Simulation summary

When barium iodide (100) (Pnma)/magnesium sulfide (100) (Fm-3m) is calculated with r²SCAN+rVV10 with HSE06 band edges, the valence band step from MgS to BaI2 is -1.15 eV and the conduction band step from MgS to BaI2 is -1.09 eV.